Computed values

With transition-state theory on HSE06-D3(BJ)//r2SCAN+rVV10, we obtain for (dimethylamino)trimethylsilane adsorbed on amorphous SiO2 with a surface F density of 4.1 nm⁻² (A = 1.45 nm², P = 10 Pa) (remark: not checked against measurements; one patch of a glass that a learned potential made; the slab has a lower form) a common logarithm of the fraction of sites occupied by the intact molecule at equilibrium at 250 °C, disregarding reactions of -7.4.

Calculations on MoF6 adsorbed on a full inhibitor layer of acetylacetone (enol) (bound by Hacac → C5H7O2* + ½ H2; 2.7 per nm²) on W (110), bare (A = 1.48 nm², P = 10 Pa) with transition-state theory on optB88-vdW//r2SCAN+rVV10 (remark: not checked against measurements; each molecule is taken to wait as the bound ion; it binds more strongly between the inhibitors; the adsorbed precursor is ionized, so this holds only at about one per cell; with estimated vibrations) yield a common logarithm of the fraction of sites occupied by the intact molecule at equilibrium at 400 °C, disregarding reactions of -2.0.

Calculations on MoO2Cl2 adsorbed on a full inhibitor layer of benzaldehyde (bound by benzaldehyde → C7H5O* + ½ H2; 2.0 per nm²), less one molecule per cell, on Mo (110), bare (A = 1.54 nm², P = 10 Pa) with transition-state theory on r2SCAN+rVV10 (remark: not checked against measurements; with estimated vibrations) yield a common logarithm of the fraction of sites occupied by the intact molecule at equilibrium at 400 °C, disregarding reactions of 0.0.

Calculations on H2 adsorbed on a-Si3N4 (NH2: 4.3 nm⁻², NH: 4.3 nm⁻²) after Mo(cht)(CO)3(g) → Mo(cht)(CO)2(ads) + CO(g) (A = 1.16 nm², P = 10 Pa) with transition-state theory on HSE06-D3(BJ)//r2SCAN+rVV10 (remark: not checked against measurements; one patch of a glass that a learned potential made; the slab has a lower form) yield a common logarithm of the fraction of sites occupied by the intact molecule at equilibrium at 250 °C, disregarding reactions of -7.9.

With transition-state theory on r2SCAN+rVV10, we obtain for MoO2Cl2 adsorbed on a full inhibitor layer of aniline (bound by aniline → C6H6N* + ½ H2; 4.5 per nm²) on bare (100) face of TiN (A = 1.78 nm², P = 10 Pa) (remark: not checked against measurements; it binds more strongly between the inhibitors; its electronic state is in doubt; with estimated vibrations) a common logarithm of the fraction of sites occupied by the intact molecule at equilibrium at 400 °C, disregarding reactions of -10.3.

With transition-state theory on r2SCAN+rVV10, we obtain for 1-hexene adsorbed on bare Ru(0001) (1.01 nm² cell, gas at 10 Pa) a common logarithm of the fraction of sites occupied by the intact molecule at equilibrium at 250 °C, disregarding reactions of 0.0.

With transition-state theory on rev-vdW-DF2//r2SCAN+rVV10, we obtain for (cyclopentadienyl)tris(dimethylamido)hafnium adsorbed on a full inhibitor layer of acetylacetone (enol) (bound by Hacac + OH* → C5H7O2* + H2O; 3.3 per nm²), less one molecule per cell, on amorphous HfO2 film surface with an areal OH density of 6.7/nm² (A = 1.19 nm², P = 10 Pa) (remark: not checked against measurements; one patch of a glass that a learned potential made; with estimated vibrations) a common logarithm of the fraction of sites occupied by the intact molecule at equilibrium at 250 °C, disregarding reactions of -9.9.

With transition-state theory on ωB97M-V//r2SCAN+rVV10, we obtain for dimethylbis(methylcyclopentadienyl)hafnium adsorbed on amorphous Al2O3 with 7.2 OH per nm² (2.22 nm² cell, gas at 10 Pa) (remark: not checked against measurements; includes a surface proton's move; one patch of a glass that a learned potential made; the slab has a lower form) a common logarithm of the fraction of sites occupied by the intact molecule at equilibrium at 250 °C, disregarding reactions of -4.2.